At the r²SCAN level, NbAl3 (niobium trialuminide) (No. 139) (D022, uniaxial [100] tension under a fixed hydrostatic tension of 2 GPa, all other stress components relaxed, stress and strain taken as increments from the hydrostatic state) (remark: past the first instability in r2SCAN) shows a bond distance r_Nb–Al (bond with the largest elongation, ε_tensile = 15%) of 3.114 angstrom, a bond distance r_Nb–Al (bond with the largest elongation, ε_tensile = 15.7%) of 3.127 angstrom, a bond distance r_Nb–Al (bond with the largest elongation, ε_tensile = 16.2%) of 3.138 angstrom, a bond distance r_Nb–Al (bond with the largest elongation, ε_tensile = 16.9%) of 3.150 angstrom and a bond distance r_Nb–Al (bond with the largest elongation, ε_tensile = 17.5%) of 3.165 angstrom.